Simulation summary

2H-TaS2 in P6_3/mmc, ultrathin sheet, layer count 1 by rev-vdW-DF2 → cleavage energy 0.37 J/m2
Pb4S3Se in R-3m, neutral Va_{S} (site 2 of 2), relative to the pure elements, supercell of 32 atoms by DFT-HSE06 (remark: doubtful: it includes the strain energy of another functional's geometry) → formation energy 2.33 eV
TiSi3C4(010) surface in Cm, 7.8 Å thick film by HSEsol → ionization potential 5.35 eV
RbCuO2(100) surface in C2/c, 15.9 Å thick film by DFT-HSE06 → calculated band gap 2.25 eV
PbClBr in Pnma by PET-OMAD-S (machine-learned potential) → volume 26.6 Å³/atom
NbVMoSi2 in Cmmm by vdW-DF → calculated band gap 0.00 eV
Sr2MgAu4Ge3 in P-4m2, Ni_{Au} (site 1 of 3), substitution level 1/16 by DFT-r2SCAN → density of states within about 0.4 eV of the Fermi level 0.399 states/eV per atom
LaScNiS3 in P21/m, neutral S vacancy (6-fold site), 24-atom cell, from the pure elements by mBEEF (remark: doubtful: it includes the strain energy of another functional's geometry) → formation energy 3.93 eV
Ba2AgCu(010) surface in P2_1/m, 9.3 Å thick film by DFT (LDA) (remark: doubtful: it includes the strain energy of another functional's geometry) → surface energy 0.82 J/m2
KCuZrSe3 in Cmcm, Bi_{Se} (3-fold site), substitution level 1/18 by DFT-HSE06 (remark: doubtful: it includes the strain energy of another functional's geometry) → substitution energy 3.21 eV
Fe2GeSi(110) surface in P4/mmm, 3.9 Å thick film by PBEsol+DMFT → largest lasting moment of a d shell in the paramagnet 1.149 μB, largest instantaneous moment of a d shell 1.981 μB, mass enhancement of the quasiparticles 2.940
BaCuBiAs(100) surface in P4/nmm, 4.4 Å thick film by SevenNet-0 (machine-learned potential) → surface energy 0.36 J/m2
Mg5Rh4Ga2(001) surface in P-1, 22.4 Å thick film by optB86b-vdW (remark: doubtful: it includes the strain energy of another functional's geometry) → surface energy 1.80 J/m2
Al2NP in Pmc2_1 by DFT-HSE06 → volume 14.7 Å³/atom
V5Al2C3 in R-3m, neutral C vacancy (site 2 of 2), 40-atom cell by DFT-r2SCAN → density of states within about 0.4 eV of the Fermi level 0.516 states/eV per atom
NbTi3O8 in Immm, neutral Va_{O} (site 2 of 3), 36-atom simulation cell by OFR2 → density of states within about 0.4 eV of the Fermi level 0.547 states/eV per atom
TiAgCu4 in F-43m, Au_{Cu}, substitution level 1/16 by DFT (LDA) (remark: doubtful: it includes the strain energy of another functional's geometry) → substitution energy 0.04 eV
LaNiGe3(100) surface in I4mm, 8.7 Å thick film by DFT (LDA) (remark: doubtful: it includes the strain energy of another functional's geometry) → surface energy 1.08 J/m2
NaCu3Hg2Ge2S8 in C2 by DFT-r2SCAN → calculated band gap 0.39 eV
Ta3NbMo4 in P4/mmm, Ti_{Ta} (site 3 of 3), substitution level 1/12 by GAM (remark: doubtful: it includes the strain energy of another functional's geometry) → substitution energy 0.49 eV
WMoTe4 in Pmn2_1, ultrathin sheet, number of layers: 2 by rev-vdW-DF2 → work function 4.69 eV
Ta4FeP in P4/mcc by DFT (LDA) → density of states within about 0.4 eV of the Fermi level 0.855 states/eV per atom
C40 CrSi2(0001) surface, 12.6 Å thick film by rSCAN → work function 4.24 eV [measured: CrSi2 (C40, P6222): work function = 3.9 eV]
Sn2Ge3SeTe4 in Imm2 by DFT-PBEsol → volume 27.2 Å³/atom